Calculated properties

| crystal | theory | remark | result | measured |
|---|---|---|---|---|
| Ag3In/aluminum antimonide (001) Schottky contact | r2SCAN with HSE06 band edges | this method failed its lab check | n-type barrier height 0.94 eV; p-type barrier height 0.63 eV | - |
| P63/m silicon nitride (10-10) deposited on Pnma NdRhO3(001) | r2SCAN+rVV10 | - | ideal work of separation (W_sep) 2.32 J/m2; shortest interatomic distance across the interface 1.63 Å; interfacial dipole shift 0.83 eV | - |
| P42/mnm tantalum dioxide (100) on top of P63/mmc tungsten diselenide (0001) | r2SCAN+rVV10 with HSE06 band edges | this method failed a lab check: a barrier's change between two metals on one substrate | n-type barrier height 0.49 eV; p-type barrier height 0.92 eV | - |
| P-6m2 tungsten carbide (10-11) deposited on R-3m La2GeI2(0001) | r2SCAN+rVV10 | this method failed a lab check: work of separation | ideal work of separation (W_sep) 0.79 J/m2 | - |
| Pt3Au on an a-ZrO2 substrate | r2SCAN with HSE06 band edges | a learned potential made the glass; doubtful | p-type barrier height 2.893 eV | - |
| I-42d copper gallium diselenide (110)/F-43m aluminum arsenide (110) heterostructure | r2SCAN+rVV10 with HSE06 band edges | - | VBO (CuGaSe2 relative to AlAs) 0.20 eV | - |
| Fdd2 Sr3As4(110) deposited on Fm-3m potassium fluoride (100) | r2SCAN+rVV10 | - | ideal work of separation (W_sep) 0.32 J/m2; shortest interatomic distance across the interface 2.36 Å; interfacial dipole shift 2.13 eV | - |
| Fm-3m platinum(111) on top of P-3m1 SrMg2As2(0001) | r2SCAN+rVV10 with HSE06 band edges | this method failed a lab check: a barrier's change between two metals on one substrate | n-type barrier height 0.95 eV; p-type barrier height 0.91 eV | - |
| F-43m beryllium telluride (110)/I-42d magnesium silicon arsenide (110) heterostructure | r2SCAN+rVV10 with HSE06 band edges | this method missed its lab check | VBO (BeTe relative to MgSiAs2) 0.21 eV; CBO (BeTe relative to MgSiAs2) 0.83 eV | - |
| indium/3C-SiC(100) Schottky contact | r2SCAN with HSE06 band edges | this method failed its lab check | n-type barrier height 0.43 eV; p-type barrier height 1.79 eV | In on SiC (6H): Schottky barrier for electrons = 0.84 eV (300 K, n-type, I-V) |
| P-4m2 InGaSb2(100) [zincblende (110)]/Imma zinc orthostannate (100) [spinel (110)] heterostructure | r2SCAN+rVV10 with HSE06 band edges | - | VBO (InGaSb2 relative to Zn2SnO4) 2.40 eV; CBO (InGaSb2 relative to Zn2SnO4) -0.31 eV | - |
| Cmc21 Mg2PN3(100) deposited on F-43m zinc telluride (110) | r2SCAN+rVV10 | - | ideal work of separation (W_sep) 0.41 J/m2; shortest interatomic distance across the interface 1.93 Å; interfacial dipole shift -1.00 eV | - |